| Compound | Space group | System | Theory | Remark | Result |
|---|---|---|---|---|---|
| TaV3CN3 | P4mm | on the lattice of TaNb3CN3 | r²SCAN | doubtful | calculated electronic band gap 0.00 eV |
| TaNiCuZn intermetallic | F-43m, No. 216 | - | GGA-PBEsol | - | mean atomic volume 13.0 Å^3/atom |